DFT results

Compound  Symmetry  Theory  Result
orthorhombic AlNOZn  Pmc21  r²SCAN  E(VB) − E(VB−1) 0.28 eV
orthorhombic Ca5Ni  Pnma  r²SCAN  Ca-3d N(EF) per eV per Ca atom 0.57; Ni-3d N(EF) per eV per Ni atom 0.27
rhombohedral potassium hexanitroruthenate(II) (K4Ru(NO2)6)  R-3  r²SCAN shifted to the HSE06 gap  ordinary refractive index at 589 nm 1.80; refractive index nc at 589 nm 1.79
CaHfRh2  P4/mmm  r²SCAN  maximum ρλ over the transport axes 21.6 ×10⁻¹⁶ Ω m²
Lu5Y11O24  P1  r²SCAN  elastic constant C24 -0.4 GPa; elastic constant C25 -0.2 GPa; elastic constant C26 -8.8 GPa; elastic constant C34 1.4 GPa; elastic constant C35 0.8 GPa; elastic constant C36 9.8 GPa
cubic GeMgPdRh  F-43m  r²SCAN  Rh 4d electron count per atom (filled states) 8.7; EF-referenced center of mass of the occupied Rh 4d partial DOS -2.73 eV; Pd 4d electron count per atom (filled states) 9.4; EF-referenced center of mass of the occupied Pd 4d partial DOS -3.90 eV; Ge 4s electron count per atom (filled states) 1.4; EF-referenced center of mass of the occupied Ge 4s partial DOS -9.91 eV
trigonal F5OTi2  P3221  r²SCAN+U  electric field gradient Vzz at Ti -6.98 ×10²¹ V/m²; η of the EFG at Ti 0.98; size of the Ti NMR quadrupolar coupling CQ 41.7 MHz; highest ν_NQR(Ti) 8.01 MHz; electric field gradient Vzz at O -1.58 ×10²¹ V/m²; η of the EFG at O 0.83
Hf2CuAl  P4/mmm  r²SCAN  electronic DOS at the Fermi energy 0.63 per eV per atom
cubic AuCu4Gd  F-43m  r²SCAN  net spin moment 1.2 μ_B/atom
monoclinic AsHRb4  C2/c  HSE  computed bandgap 0.9 eV
Ca3MgNi14  R3m  r²SCAN  net spin moment 0.3 μ_B/atom
tetragonal AuPdSc2  P4/mmm  r²SCAN  maximum ρλ over the transport axes 8.62 ×10⁻¹⁶ Ω m²
monoclinic C6H11NO  C2/c  r²SCAN+rVV10  electric field gradient Vzz at O -13.8 ×10²¹ V/m²; η of the EFG at O 0.48; size of the O NMR quadrupolar coupling CQ 8.54 MHz; highest ν_NQR(O) 2.46 MHz; electric field gradient Vzz at N -6.95 ×10²¹ V/m²; η of the EFG at N 0.43
monoclinic Ag2AuPt  C2/m  r²SCAN  Pt 5d electron count per atom (filled states) 9.2; EF-referenced center of mass of the occupied Pt 5d partial DOS -2.51 eV; Ag 4d electron count per atom (filled states) 9.9; EF-referenced center of mass of the occupied Ag 4d partial DOS -4.66 eV; Au 5d electron count per atom (filled states) 9.7; EF-referenced center of mass of the occupied Au 5d partial DOS -4.41 eV
IrZn2Al  I4/mmm  r²SCAN  average Bader volume of Ir 24.0 Å3; average Bader volume of Zn 12.3 Å3; average Bader volume of Al 6.1 Å3
monoclinic H2KNO3Se  P21/c  r²SCAN+rVV10  computed bandgap 4.6 eV